- NaUO5B (Pbcm): DFT (r2SCAN) hole mass (along c) 0.47 m_e, hole mass (along b) 3.5 m_e
- NdSrIO6 (P-31c): DFT (r2SCAN) hole mass (in the ab plane) 7.2 m_e, hole mass (along c) 7.0 m_e
- MnFrSe2 (C2/c): r2SCAN+rVV10 hole mass (along c) 0.85 m_e, hole mass (along b) 3.9 m_e, hole mass (normal to the bc plane) 5.5 m_e
- RuY3O7 (Amm2): DFT (r2SCAN) hole mass (along c) 2.0 m_e, hole mass (along b) 11 m_e, hole mass (along a) 36 m_e
- LaCaSrSbO6 (P-1): DFT (r2SCAN) hole mass (at 11° from c) 1.3 m_e, hole mass (at 11° from [1−10]) 2.6 m_e, hole mass (at 2° from [110]) 22 m_e
- C13H15Cl2NO (P21): r2SCAN+rVV10 hole mass (along b) 1.3 m_e
- FrAcS2 (R-3m): r2SCAN+rVV10 hole mass (in the ab plane) 1.6 m_e, hole mass (along c) 1.7 m_e
- Bi2AuRb2Cs3 (R-3m): r2SCAN+rVV10 hole mass (in the ab plane) 1.4 m_e, hole mass (along c) 1.1 m_e
- BaCrP2O8 (P-3): r2SCAN+U hole mass (in the ab plane) 3.8 m_e, hole mass (along c) 20 m_e
- PuNa2O4 (Pbam): DFT (r2SCAN) hole mass (along c) 0.96 m_e, hole mass (along a) 29 m_e
- WRb2Cl4F2 (C2/m): r2SCAN+U+rVV10 hole mass (at 2° from a) 6.0 m_e, hole mass (along b) 15 m_e
- SiO2 (C2/m): DFT (r2SCAN) hole mass (along b) 23 m_e, hole mass (at 4° from c) 37 m_e, hole mass (at 4° from the normal to the bc plane) 41 m_e
- CuAg2Br2Cl (Cmc21): r2SCAN+rVV10 hole mass (along a) 3.0 m_e, hole mass (along c) 3.7 m_e, hole mass (along b) 6.7 m_e
- CsCuNpSe3 (Cmcm): r2SCAN+rVV10 hole mass (along a) 0.75 m_e, hole mass (along c) 1.8 m_e, hole mass (along b) 36 m_e
- CsHICl (Pm): r2SCAN+rVV10 hole mass (along b) 0.71 m_e, hole mass (along a) 2.9 m_e
- Bi2Ca2O5 (P21/c): DFT (r2SCAN) hole mass (at 6° from c) 0.78 m_e, hole mass (along b) 0.92 m_e, hole mass (at 6° from the normal to the bc plane) 1.6 m_e
- W2MgLi2O8 (P-1): DFT (r2SCAN) hole mass (at 9° from [111]) 1.5 m_e, hole mass (at 17° from [11−1]) 9.5 m_e, hole mass (at 3° from [1−10]) 12 m_e
- Cs2AuCl5 (I4mm): r2SCAN+rVV10 hole mass (in the ab plane) 3.8 m_e, hole mass (along c) 1.3 m_e
- PdCu2K2Cl6 (C2/m): r2SCAN+rVV10 hole mass (at 13° from a) 4.2 m_e, hole mass (along b) 10 m_e, hole mass (at 13° from the normal to the ab plane) 13 m_e
- TaLa2LiO6 (P21/c): DFT (r2SCAN) hole mass (at 16° from c) 3.1 m_e, hole mass (along b) 4.5 m_e, hole mass (at 16° from the normal to the bc plane) 6.4 m_e
- Cs2TlYCl6 (P21/c): r2SCAN+rVV10 hole mass (at 19° from the normal to the ab plane) 1.1 m_e, hole mass (at 19° from a) 1.2 m_e, hole mass (along b) 1.6 m_e
- Ba4GeP4 (P42/nmc): r2SCAN+rVV10 hole mass (in the ab plane) 0.78 m_e, hole mass (along c) 1.9 m_e
- TiGaCs2Br6 (Immm): r2SCAN+U+rVV10 hole mass (along a) 4.9 m_e, hole mass (along c) 5.3 m_e, hole mass (along b) 7.2 m_e
- AgLi2KI4 (I-42m): r2SCAN+rVV10 hole mass (in the ab plane) 4.5 m_e, hole mass (along c) 2.5 m_e